First-principles data

1. cubic Sc2O3 (space group Ia-3), Mg on Sc's site, on the 24d site with 6 O neighbours at a mean 2.12 Å: DD-RSH-CAM nearest-neighbour Mg–O distance, charge state +3 1.92 Å, displacement of Mg from the lattice site in charge state +3 0.49 Å, nearest-neighbour Mg–O distance, charge state +1 2.04 Å, displacement of Mg from the lattice site in charge state +1 0.21 Å, nearest-neighbour Mg–O distance, charge state -1 2.08 Å, displacement of Mg from the lattice site in charge state -1 0.03 Å
2. monoclinic ZrO2, point defect Mg_i: DD-RSH-CAM nearest-neighbour Mg–O distance, charge state +2 1.88 Å, nearest-neighbour Mg–O distance, charge state +1 1.90 Å, nearest-neighbour Mg–O distance, charge state 0 1.91 Å
3. Si2ON2 (space group Cmc21), interstitial Mg: DD-RSH-CAM nearest-neighbour Mg–O distance, charge state +2 2.19 Å, nearest-neighbour Mg–O distance, charge state 0 1.89 Å
4. rutile GeO2, point defect Mg_Ge: r²SCAN nearest-neighbour Mg–O distance, charge state -1 1.93 Å, displacement of Mg from the lattice site in charge state -1 0.06 Å, nearest-neighbour Mg–O distance, charge state -2 1.97 Å, displacement of Mg from the lattice site in charge state -2 0.00 Å
5. beta-Ga2O3 (space group C2/m), Mg on Ga's site, on the 4i site with 6 O neighbours at a mean 2.00 Å: r²SCAN nearest-neighbour Mg–O distance, charge state 0 1.97 Å, displacement of Mg from the lattice site in charge state 0 0.09 Å, nearest-neighbour Mg–O distance, charge state -1 1.99 Å, displacement of Mg from the lattice site in charge state -1 0.01 Å
6. hexagonal La2O3 (space group P-3m1), interstitial Mg: HSE (remark: this charge state isn't settled) nearest-neighbour Mg–O distance, charge state +2 2.21 Å, nearest-neighbour Mg–O distance, charge state 0 1.97 Å
7. cubic Y2O3 (space group Ia-3), Mg on Y's site, on the 24d site with 6 O neighbours at a mean 2.28 Å: r²SCAN nearest-neighbour Mg–O distance, charge state +1 2.11 Å, displacement of Mg from the lattice site in charge state +1 0.26 Å, nearest-neighbour Mg–O distance, charge state 0 2.02 Å, displacement of Mg from the lattice site in charge state 0 0.21 Å
8. HfZrO4 (space group P-1), interstitial Mg, an ordered alloy: r²SCAN (remark: the guest may have taken a host atom's site; this charge state isn't settled) nearest-neighbour Mg–O distance, charge state -2 1.95 Å
9. cubic Dy2O3, point defect Mg_i: DD-RSH-CAM (remark: this charge state isn't settled) nearest-neighbour Mg–O distance, charge state +2 2.14 Å, nearest-neighbour Mg–O distance, charge state -1 2.06 Å
10. ferroelectric LiNbO3 (space group R3c), point defect Mg_Nb: HSE nearest-neighbour Mg–O distance, charge state +2 1.87 Å, displacement of Mg from the lattice site in charge state +2 0.80 Å, nearest-neighbour Mg–O distance, charge state +1 1.91 Å, displacement of Mg from the lattice site in charge state +1 0.60 Å, nearest-neighbour Mg–O distance, charge state -3 2.04 Å, displacement of Mg from the lattice site in charge state -3 0.07 Å
11. ferroelectric orthorhombic HfO2, point defect Mg_Hf: r²SCAN nearest-neighbour Mg–O distance, charge state 0 1.97 Å, displacement of Mg from the lattice site in charge state 0 0.30 Å
12. anatase TiO2 (space group I4_1/amd), point defect Mg_i: HSE nearest-neighbour Mg–O distance, charge state +2 1.92 Å
13. tetragonal SnO, point defect Mg_i: r2SCAN+rVV10 nearest-neighbour Mg–O distance, charge state +2 1.97 Å
14. tetragonal perovskite BaTiO3, point defect Mg_Ba: HSE (remark: the perfect host is probably unstable at 0 K) nearest-neighbour Mg–O distance, charge state +4 2.01 Å, displacement of Mg from the lattice site in charge state +4 0.84 Å, nearest-neighbour Mg–O distance, charge state +2 2.05 Å, displacement of Mg from the lattice site in charge state +2 0.91 Å, nearest-neighbour Mg–O distance, charge state 0 2.03 Å, displacement of Mg from the lattice site in charge state 0 1.11 Å
15. ferroelectric LiTaO3, point defect Mg_i: DD-RSH-CAM (remark: the guest may have taken a host atom's site) nearest-neighbour Mg–O distance, charge state +2 2.03 Å, nearest-neighbour Mg–O distance, charge state +1 2.04 Å
16. HfSiO4 (space group I41/amd), interstitial Mg: HSE (remark: this charge state isn't settled) nearest-neighbour Mg–O distance, charge state -2 1.97 Å